Calculated properties

- MoF6 adsorbed on amorphous Si2N2O with 1.7 NH2, 3.4 OH and 3.4 NH per nm², coverage 0.85 per nm², intact: ωB97M-V//r²SCAN+rVV10 (remark: not checked against measurements; one small patch, and a learned potential made the glass; the surface is metastable, as it has a lower form) ΔE_ads (negative means binding) -0.65 eV
- TaZn₂ in P6₃/mmc, structure optimized with r2SCAN: r²SCAN with spin–orbit coupling ρλ along the a axis at constant λ 32.5 ×10⁻¹⁶ Ω m², resistivity–mean free path product for transport along c, constant-λ approximation 22.1 ×10⁻¹⁶ Ω m², resistivity × mean free path (constant MFP, based on direction-averaged conductivity) 28.1 ×10⁻¹⁶ Ω m²
- CoSi₂(110) with a mixed Co/Si surface termination, covered by an acac adlayer, 1.62 nm² cell, acac: acetylacetonate: rev-vdW-DF2 (remark: lies above a mixture of thinner and denser layers in rev-vdW-DF2) Φ(θ = 4.3 nm⁻²) 2.90 eV, mean net charge per adsorbate from Bader analysis, coverage 4.3 per nm² -0.95 e
- Si0.5Ge0.5(100)-(2×1), with one Cl on each dimer atom, etch step (*Ge)2(*GeCl)SiCl → the surface without it + SiCl2(g) (SiCl2 leaving, with its neighbour's Cl), at the Si that starts bonded to Cl at 2.04, Ge at 2.38, Ge at 2.39 and Ge at 2.46 Å, whose 2.39 Å bond breaks, whose 2.38 Å bond breaks, whose 2.46 Å bond breaks, 1.22 nm² cell: HSE06-D3(BJ)//r²SCAN+rVV10 (remark: r2SCAN+rVV10 missed its lab check on barriers; for the first to leave a perfect terrace; one random arrangement of the alloy) activation energy 3.76 eV, reverse barrier height measured from the adsorbed product state 0.24 eV, max(E_later − E_earlier) over all pairs of states on the reaction pathway, desorption included 4.43 eV
- interstitial hydrogen in amorphous InGaZnO₄, 168-atom model no. 5, E_F = E_CBM, chemical potential from ½H₂: HISS (remark: a learned potential made the glass; not checked against measurements; includes a lasting rearrangement of the glass) formation energy of a hydroxyl with two nearby trapped electrons at the most stable site in charge state -1 -0.85 eV
- Hf_W–H_ad defect pair in a free-standing trigonal-prismatic (2H) WSe₂ monolayer: rev-vdW-DF2 stable charge state at midgap Fermi level -1 e
- adsorbate-free Mo(110), band of the rock of CH3 bonded to C (mixed with the C-C stretch of CH3 bonded to C; the lower in wavenumber of 2 such; one mode per cell) at the reacting site after the step EtSH → SEt* + H* (EtSH dissociates at a bond to H), cell area 1.1 nm²: rev-vdW-DF2 (remark: not checked against measurements; the product may have lower forms) absolute IR intensity A per cell (E-field perpendicular to the surface) 5.6 km/mol
- In-Ga-Zn oxide (amorphous, 1:3:2 metal atomic ratio), O atom (bonded to 2 Ga; 2.95 Å from the defect) at interstitial H (charge -1; as H on metal; nearest metals Ga at 1.5 Å, Zn at 2.6 Å, Ga at 3.0 Å, Ga at 3.0 Å and Ga at 3.1 Å): LAK on r²SCAN geometries (remark: such values missed their lab check; a learned potential made the glass; usually not the lowest form at this charge; the sign means little, as η is near 1) ¹⁷O QCC (C_Q) -4.98 MHz
- Cl at the Σ7 STGB (boundary plane (213̄0), tilt axis [0001]) in hcp Ru, sitting substitutionally on Ru positions, solute excess counted as 3.28 solute atoms per nm²: LAK + Landauer transport (remark: the same calculation in r2SCAN missed its lab check on pure metals' clean boundaries; the solute changed the boundary's structure) impurity-induced excess boundary resistance (resistance × area) 0.426 fΩ m², resistance–area product (RA) 1.01 fΩ m², mean probability of electron backscattering at the interface 59.6 %, Landauer–Büttiker conductance per unit area 0.5925 ×10¹⁵ S/m²
- gas-phase reaction Cu(OEt) → Cu(OH) + C2H4: transition-state theory on ωB97M(2)//PBE0-D3(BJ) (remark: not checked against measurements) log10[k∞(200 °C)/s⁻¹] -12.5, log10[k∞(300 °C)/s⁻¹] -8.0, log10[k∞(400 °C)/s⁻¹] -4.8
- Ca₅Cu₂Cd in I4/mcm, structure optimized with r2SCAN: r²SCAN with spin–orbit coupling ballistic conductance per unit area across the (001) plane 0.304 ×10¹⁵ S/m², ballistic conductance per unit area across the (100) plane 0.369 ×10¹⁵ S/m², ballistic conductance per unit area across the (110) plane 0.368 ×10¹⁵ S/m², ballistic conductance per unit area across the (101) plane 0.355 ×10¹⁵ S/m², ballistic conductance per unit area across the (111) plane 0.365 ×10¹⁵ S/m²
- antipolar orthorhombic (Pbca) ZrO₂ co-doped with 3.12 cat.% La and 3.12 cat.% Ta, zero pressure, one Zr₃₀LaTaO₆₄ SQS: DFT-PBEsol (remark: not checked against measurements) energy relative to the polar orthorhombic Pca2_1 phase -11.8 meV per formula unit
- reactant complex of the gas-phase ligand exchange Ni(tmeda)Cl2 + AlH3 → NiH(tmeda)Cl + AlH2Cl, triplet; tmeda: tetramethylethylenediamine: r²SCAN-D4//ωB97X-D3(BJ) (remark: not checked against measurements) ΔH(298 K) relative to separated reactants -101.2 kJ/mol
- a-SiO₂ with a surface OH coverage of 4.1 per nm², reaction [C4H12NSi]* + Ru(acac)2(CO)2 → [C4H12NSi]Ru(acac)2(CO)* + CO (Ru(acac)2(CO)2 = bis(acetylacetonato)dicarbonylruthenium) at a full inhibitor layer of bis(dimethylamino)dimethylsilane (bound by SiMe2(NMe2)2 + H* → SiC4H12N* + C2H7N; 2.1 per nm²), 1.45 nm² supercell, gas pressure 10 Pa: transition-state theory on optB88-vdW//r²SCAN+rVV10 (remark: not checked against measurements; one patch of a glass that a learned potential made; the slab has a lower form; with estimated vibrations) Arrhenius activation energy referenced to the adsorbed state at 250 °C 2.27 eV, log10(k/s⁻¹) from the adsorbed state at 250 °C -10.9, log10 of the reverse rate constant in s⁻¹ at 250 °C 0.5, log10 of the reaction probability at 250 °C -20.1
- one Sn atom on a substrate-free 1T-SnS₂ single layer with an isolated S vacancy in the upper atomic plane of S: RPBE on r²SCAN+rVV10 geometries (remark: the same calculation in r2SCAN+rVV10 missed its lab check) relative energy of the permeation transition state (reference: isolated atom) -0.32 eV, saddle-point energy for permeation through the sheet, relative to an adatom on the pristine sheet 1.62 eV
- single Hf atom on freestanding monolayer h-BN with one N vacancy: HSE06+rVV10 on r²SCAN+rVV10 geometries (remark: the same calculation in r2SCAN+rVV10 missed its lab check; the highest hop lies on one face, not in the crossing) relative energy of the permeation transition state (reference: isolated atom) -1.88 eV, saddle-point energy for permeation through the sheet, relative to an adatom on the pristine sheet -1.10 eV
- Ni(111) with adsorbed CH₃CH: rev-vdW-DF2 shortest adsorbate-to-substrate C–Ni bond distance 1.91 Å, shortest adsorbate-to-substrate H–Ni bond distance 1.65 Å, largest C-H bond length inside the adsorbate 1.20 Å, C–C bond length in the adsorbate 1.52 Å
- clean tungsten (110) surface, (cyclopentadienyl)tris(dimethylamido)hafnium adsorbed on a full inhibitor layer of C6H6 (bound by C6H6 → C6H5* + ½ H2; 2.7 per nm²), 1.48 nm² supercell: optB88-vdW//r²SCAN+rVV10 (remark: not checked against measurements) adsorption energy of the intact molecule, negative when bound -1.05 eV
- the reaction CH3N* → CH3* + N* on N/Ti-terminated TiN(100): r²SCAN+rVV10//rev-vdW-DF2 (remark: the same calculation in rev-vdW-DF2 missed its lab check) transition-state energy relative to the adsorbed reactant 2.81 eV
- reaction SiI₃CH₃* → CH₃* + SiI₃* on Si-terminated PtSi(011) (axes b < a < c): harmonic transition-state theory on r²SCAN+rVV10//rev-vdW-DF2 (remark: the same calculation in rev-vdW-DF2 missed its lab check on barriers; a pose with a barely broken bond is lower; only an estimate, as no saddle converged; further bonds break past the saddle) log10 of the backward rate constant in site⁻¹ s⁻¹ at 300 °C and unit coverages -15.2
- Ta(CH₃O)₂(ads) → Ta(CH₃O)(ads) + CH₃O(ads) on TaSi₂(101̄2) with Si termination: rev-vdW-DF2 (remark: this method missed its lab check) transition-state energy relative to the adsorbed reactant 0.14 eV
- amorphous In-Ga-Zn oxide (In:Ga:Zn = 2:1:1), In atom (with a share of the trapped electrons; neighbours O at 2.17, 2.18 and 2.44 Å; H at 2.10 Å; nearest metal In at 3.03 Å; 1.89 Å from the defect) at an O vacancy holding one H (charge -1; as H on metal; the missing O was bonded to 2 In and 1 Ga; nearest metals In at 1.9 Å, Ga at 2.1 Å, In at 2.3 Å, Zn at 2.7 Å and Zn at 3.2 Å): r²SCAN ΔSCF (remark: not checked against measurements; a learned potential made the glass; it may ionize in a larger cell; metals trap two of the electrons, and in HSE06 such forms are almost never as stable as charge +1; without the cell's charged background, about 0.2 eV higher per unit of positive charge) In 3d core-level binding energy shift relative to the In average in the defect-free film -0.41 eV
- surface reaction CH₂CHCH₂_ads → CH₂CH_ads + CH₂_ads at the Co/Si-terminated (100) surface of CoSi: RPBE//rev-vdW-DF2 (remark: not checked against measurements) ΔE_rxn (species adsorbed separately) 0.43 eV
- Zr₂Al in I4/mcm: PBEsol + Boltzmann transport (remark: the same calculation in r2SCAN missed its lab check; the mean free path is too short for Boltzmann transport to be reliable) electron mean free path λ along a at 295 K, from the ρλ product and the phonon-limited resistivity 2.38 nm, c-axis electron mean free path at 295 K, ρλ/ρ_ph 2.53 nm, a-axis electron mean free path at 295 K (current-weighted average) 2.65 nm, electron mean free path along [001], weighted by contribution to the current, at 295 K 2.97 nm
- In-Ga-Zn oxide (amorphous, 1:1:2 metal atomic ratio), In atom (bonded to 5 O at 2.03 to 2.45 Å), defect-free quenched configuration #6: LAK on r²SCAN geometries (remark: such values missed their lab check, which had only other elements; a learned potential made the glass) C_Q(¹¹⁵In) -246 MHz
- Si(100)(2×1) with two F atoms per dimer (one on each Si), etch step (*Si)2(*SiF)CF + HF(g) → (*Si)(*SiF)CHF + *SiF (HF breaking the C-Si back bond; C in place of the reacting Si atom), 1.18 nm² surface cell: HSE06-D3(BJ)//r²SCAN+rVV10 (remark: r2SCAN+rVV10 missed its lab check on barriers) energy barrier from the adsorbed reactants to the transition state 1.88 eV, transition-state energy minus the sum of the isolated reactant energies 1.57 eV, back-reaction barrier 2.36 eV
- gas-phase reaction SbO(OH)⁻ → SbO + OH⁻: ωB97M-V//ωB97X-D3(BJ) (remark: not checked against measurements) 0 K dissociation energy 3.30 eV
- α-Al₂O₃ in R3̄c, C_Al-C_Al complex, charge +2, Ci symmetry, local vibrational mode: the 3rd highest of 6, shared by the defect's C and C: DFT-r2SCAN polar angle θ of the displacement relative to c (one C of the two in the defect) 89 degrees
- the gas-phase dissociation SnMe3(dmp)⁺ (rearranged) → SnMe2(dmp)⁺ + CH3, dmp: 3-dimethylaminopropyl: ωB97M-V//ωB97X-D3(BJ) (remark: not checked against measurements) 0 K dissociation energy 0.25 eV
- [Co(HO₂)(O₂)(H₂O)₄](aq), octahedral, quintet, ligand bound by 2 O, protonated at O; ligand, in any protonation state: peroxide: ωB97M-V/SMD//B3LYP-D4 with no outer waters (remark: a ligand is largely a radical, so the oxidation state is only formal) IAO partial charge of Co 1.37 e, sum of IAO partial charges over the atoms of the HO₂ ligand -0.76 e, sum of IAO partial charges over the atoms of the O₂ ligand -0.79 e, average H2O ligand charge (IAO) 0.04 e, IAO partial charge of the most positively charged hydrogen atom 0.429 e, Co atomic spin density 2.75
- clean AlN(101̄0), surface Al atom (bonded to 3 N, and to N of the adsorbate; 0.1 Å above the adsorbate-free surface's top heavy atom) beside the adsorbed product of the step SiMe3(NMe2) → SiMe3* + NMe2*, surface concentration Γ = 1.08 nm⁻²: PBEsol ΔSCF on r²SCAN+rVV10 geometries (remark: its lab check passed, but had no case like this; its calibration, in a metal, may not carry over; the product may have lower forms) Al 2p3/2 XPS binding energy referred to the vacuum level of the surface before adsorption and calibrated to a single measured peak 77.79 eV
- VSi2 in P6222, H migration by the interstitial mechanism: PBEsol on rescaled r²SCAN geometries (remark: not checked against measurements) migration barrier for 3D diffusion without ZPE correction 0.55 eV, migration energy E_m for three-dimensional diffusion including r2SCAN ZPE 0.54 eV